When thermal ALD of CoSi2 on Co/Si-terminated CoSi2(110) from Co(EtCp)2, then Si2H6 (doses: 10 Pa for 2 s then 100 Pa for 10 s, with 5 s purges) is calculated with a mean-field microkinetic model on rev-vdW-DF2 (worse than guessing on published processes) (remark: this model missed its lab check; growth from the precursor alone may be false; the model has no sink for the precursor's carbon, so any that stays limits growth; no growth of CoSi2, with solid SiC favoured; that may be false, as this functional puts deposition too far uphill), the net Co growth per cycle (200 °C) is 0.00 atoms/nm² and the net Si growth per cycle (200 °C) is 0.00 atoms/nm².
We ran a mean-field microkinetic model on r2SCAN+rVV10//rev-vdW-DF2 (worse than guessing on published processes) on Co growth on Co(0001) by thermal ALD with alternating pulses of Co(acac)2 and HCHO (doses: 10 Pa for 2 s then 100 Pa for 10 s, with 5 s purges, acac: acetylacetonate) (remark: this model missed its lab check; the model has no sink for the precursor's carbon, so any that stays limits growth; the precursor may be bound too weakly, as this method favours another spin; saturation is unsure, as dense layers rebuild the surface; no growth of Co, with solid C favoured; that may be false, as this functional puts deposition too far uphill) and found that its net Co growth per cycle (100 °C) is 0.00 atoms/nm², its net Co growth per cycle (200 °C) is 0.035 atoms/nm², its net Co growth per cycle (300 °C) is 0.00 atoms/nm² and its net Co growth per cycle (400 °C) is 0.00 atoms/nm².